First-principles data

Calculations on Nb2ZrGeO8 (space group I-42m) with MACE-MPA-0 (machine-learned potential) yield a volume per atom of 11.0 Å3/atom. With PBEsol, we obtain for AuInSn4 (space group I-4m2) a volume per atom of 25.1 Å3/atom.